Simulation summary

According to GGA-PBE, NbAs (I4$_{1}$md) (+2.4% biaxial strain in the (001) plane, other dimensions held) has a frequency of the lowest Γ-point optical mode (negative values denote imaginary frequencies) of 136.6 cm⁻¹.
According to PBE+D3, ZnTe (P6$_{2}$22) has a frequency of the lowest Γ-point optical mode (negative values denote imaginary frequencies) of 44.05 cm⁻¹.